Computed values

| Compound | Symmetry | Functional | Result |
|---|---|---|---|
| AgIr3La2Sb4 | P-4m2, tetragonal | r2SCAN | principal EFG component Vzz at the La site -2.53 ×10²¹ V/m²; ηQ(La) 0.07; La quadrupolar coupling magnitude 12.6 MHz; highest NQR transition frequency for La 2.70 MHz; principal EFG component Vzz at the Ag site -1.62 ×10²¹ V/m²; ηQ(Ag) 0.00 |
| BrCl7V3 | Cm, monoclinic | r²SCAN+U+rVV10 | mean Bader effective charge QB of V 1.64 e; mean Bader effective charge QB of Br -0.56 e; mean Bader effective charge QB of Cl -0.62 e |